First-principles data

| formula | symmetry | system | method | formation energy from the elements [eV/atom] |
|---|---|---|---|---|
| Sr3LaScN4 | C2/c | - | DFT-r2SCAN | -1.15 |
| Mo2SiO6 | P21 | - | DFT-r2SCAN | -2.38 |
| Sb2O2(C2O4) | P-1 | non-spin-polarized | r²SCAN+rVV10 | -1.26 |
| ScNb2Pd | P4/mmm | - | DFT-r2SCAN | -0.22 |